When InHCl in I4/mmm, No. 139 (under an applied pressure of 6 GPa) is calculated with DFT (r2SCAN) (remark: doubtful: two programs disagree under PBEsol; without LO-TO splitting), the top optical phonon is 4317 cm⁻¹.
When NiNbB in P-62m, No. 189 is calculated with MACE-MPA-0 (machine-learned potential) (remark: without LO-TO splitting), the top optical phonon is 427 cm⁻¹.
When Be4SeTe3 in P-4m2 (at 2 GPa) is calculated with DFT (LDA) (remark: without LO-TO splitting), the top optical phonon is 584 cm⁻¹.
When Cu4RhNb in F-43m, No. 216 (under an applied pressure of 3 GPa) is calculated with PET-MAD-S 1.6 (machine-learned potential) (remark: without LO-TO splitting), the top optical phonon is 402 cm⁻¹.
We ran DFT (r2SCAN) on Al6Ir2CoTi3 in Cmmm, No. 65 (under an applied pressure of 10 GPa) (remark: without LO-TO splitting) and found that its top optical phonon is 411 cm⁻¹.
We ran DFT (r2SCAN) on Sr2Mg2PdPtSi4 in C222 (+1.5% biaxial strain in the (100) plane) (remark: without LO-TO splitting) and found that its top optical phonon is 371 cm⁻¹.
When Ti2Se in P63/mmc, No. 194 (same cell size and shape as Zr2Se) is calculated with DFT (r2SCAN) (remark: without LO-TO splitting), the top optical phonon is 224 cm⁻¹.
When InGa2Sb2 in P-3m1, No. 164 is calculated with PET-OMat-S (machine-learned potential) (remark: without LO-TO splitting), the top optical phonon is 152 cm⁻¹.